First-principles data

Within HISS, Zr₃NbN₄ (No. 166) is found to have a theoretical bandgap of 0.00 eV.
Ti₆Al₂O (No. 164) was studied in SCAN, where its theoretical bandgap equals 0.00 eV.
Within PBEsol, Nb₂Co₅Ir (No. 139) is found to have a theoretical bandgap of 0.00 eV.
Rb₂SrSn₂S₄ (No. 12) was studied in GW (G0W0@HSE06), where its theoretical bandgap equals 1.97 eV.